{"compound": "Co4AgAl5", "space_group": "P4/mmm", "method": "PBEsol+SOC", "DOS near E_F (about ±0.2 eV) [states/eV per atom]": 0.515, "maximum spin magnetic moment on a single atom [μ_B]": 0.015}